Calculated properties

PBE+D3(BJ) gives Bi$_{2}$Sb$_{2}$Se$_{3}$Te$_{3}$ (space group R3m) ((0001) in-plane biaxial strain of -3%) a lattice constant c of 60.20 angstrom, a crystallographic density D$_{x}$ of 7.355 g/cm3, an average nearest-neighbor distance of 2.955 angstrom, a min. Sb–1NN distance of 2.954 angstrom, a longest center-to-vertex distance in the Sb coordination polyhedron of 2.987 angstrom and a (0001) out-of-plane strain of 3.238 %. GFN1-xTB (tight binding) gives SnSi4C2Ge3 (space group Cm) (-1% biaxial strain in the (001) plane) a mean atomic volume of 18 A^3/atom.